Task: estimate the DFT-LDA result for the Ni$_{\mathrm{W}}$ defect (12-fold site) in β-W (1 in every 32 substituted).
Answer: substitutional energy 0.31 eV

Task: estimate the r²SCAN result for the Bi$_{\mathrm{Te}}$ defect in BeTe$_{4}$Zn$_{3}$ in #121 (1 in every 16 substituted).
Answer: substitutional energy 2.10 eV

Q: What does r²SCAN+rVV10 give for the Sc$_{\mathrm{Y}}$ defect in wakefieldite (O$_{4}$VY) (1 in every 6 substituted) (remark: doubtful: it includes the strain energy of another functional's geometry)?
A: The substitutional energy is 1.22 eV.

Task: estimate the r²SCAN result for the In$_{\mathrm{Sc}}$ defect in NiAs-type ScTe (1 in every 18 substituted).
Answer: substitutional energy 2.18 eV

Task: estimate the optPBE-vdW result for F substituting for O in Ca4AsBiO in I4mm (1 in 5) (remark: doubtful: it includes the strain energy of another functional's geometry).
Answer: substitutional energy 1.11 eV

Q: What does GGA-PBEsol give for the Ge$_{\mathrm{Al}}$ defect in Al$_{3}$Ca$_{3}$O$_{14}$Si$_{2}$Ta in #150 (1 in every 9 substituted) (remark: doubtful: the cell isn't fully relaxed)?
A: The substitutional energy is 5.29 eV.

Task: estimate the GGA-PBEsol result for Rh substituting for Ga (site 2 of 2) in CaGa4O7 in C2/c (1 in 8).
Answer: substitutional energy 5.55 eV

Q: What does optPBE-vdW give for Ag substituting for Cu in PdCuSn4 in Fmmm (1 in 4) (remark: doubtful: it includes the strain energy of another functional's geometry)?
A: The substitutional energy is -0.17 eV.

Task: estimate the SOGGA result for Au substituting for Ir in HfIrCu4 in F-43m (1 in 4).
Answer: substitutional energy -0.33 eV

Q: What does GAM give for the Si$_{\mathrm{As}}$ defect (site 1 of 2) in ordered AlP$_{0.5}$As$_{0.5}$ in #21 (1 in every 12 substituted) (remark: doubtful: it includes the strain energy of another functional's geometry)?
A: The substitutional energy is 2.07 eV.

Task: estimate the r²SCAN+rVV10 result for the P$_{\mathrm{N}}$ defect (next to 2 Si and 2 Sn) in GeN$_{8}$Si$_{2}$Sn$_{3}$ in #160 (1 in every 16 substituted).
Answer: substitutional energy 2.85 eV

Task: estimate the HSE result for Yb substituting for Ca (site 1 of 2) in Ca2InGaN2 in P4mm (1 in 8) (remark: doubtful: a missing or small moment may come from starting with too little spin, or none).
Answer: substitutional energy -0.10 eV

Task: estimate the HSE result for Ta substituting for Al (4-fold site) in Ca2Al2O5 in Ima2 (1 in 8) (remark: doubtful: it includes the strain energy of another functional's geometry).
Answer: substitutional energy 3.99 eV

Q: What does GAM give for the Nb$_{\mathrm{Mo}}$ defect (site 2 of 2) in Ir$_{5}$Mo$_{2}$Pt in #38 (1 in every 8 substituted) (remark: doubtful: it includes the strain energy of another functional's geometry)?
A: The substitutional energy is -1.18 eV.

Q: What does r²SCAN+rVV10 give for the Ti$_{\mathrm{Sc}}$ defect (next to 5 Cl and 1 Co) in Cl$_{12}$CoSc$_{7}$ in #148 (1 in every 14 substituted) (remark: doubtful: it includes the strain energy of another functional's geometry)?
A: The substitutional energy is 1.19 eV.

Q: What does MACE-MPA-0 (machine-learned potential) give for the Al$_{\mathrm{Si}}$ defect in Hf$_{2}$IrSi$_{2}$ in #12 (1 in every 12 substituted)?
A: The substitutional energy is 0.71 eV.

Task: estimate the r²SCAN result for P substituting for Se (site 3 of 5) in Cd7ZnSe5Te3 in P3m1 (1 in 15).
Answer: substitutional energy 2.04 eV

Task: estimate the GGA-PBEsol result for the P$_{\mathrm{S}}$ defect (5-fold site) in Ge$_{3}$S$_{2}$SnTe$_{2}$ in #6 (1 in every 8 substituted).
Answer: substitutional energy 0.92 eV

Task: estimate the SevenNet-l3i5 (machine-learned potential) result for the Sn$_{\mathrm{Ti}}$ defect (next to 5 C and 1 N) in CNNbTi in #12 (1 in every 12 substituted).
Answer: substitutional energy 6.06 eV

Task: estimate the WC result for Bi substituting for W in tetragonal WO3 in P4/ncc (1 in 8) (remark: doubtful: it includes the strain energy of another functional's geometry).
Answer: substitutional energy 8.09 eV

Task: estimate the HSE result for the Ta$_{\mathrm{Pb}}$ defect (site 1 of 2) in O$_{4}$Pb$_{3}$ in #55 (1 in every 12 substituted) (remark: doubtful: it includes the strain energy of another functional's geometry).
Answer: substitutional energy -6.87 eV

Q: What does rVV10 give for Bi substituting for Cd in PbCdI4 in C2/m (1 in 6) (remark: doubtful)?
A: The substitutional energy is 1.40 eV.

Q: What does TM give for the Sr$_{\mathrm{W}}$ defect in orthorhombic P$_{2}$W (1 in every 12 substituted) (remark: doubtful: it includes the strain energy of another functional's geometry)?
A: The substitutional energy is 3.33 eV.

Q: What does AM05 give for the Pb$_{\mathrm{In}}$ defect (site 2 of 5) in GaIn$_{5}$P$_{4}$Sb$_{2}$ in #8 (1 in every 15 substituted) (remark: doubtful: it includes the strain energy of another functional's geometry)?
A: The substitutional energy is 1.26 eV.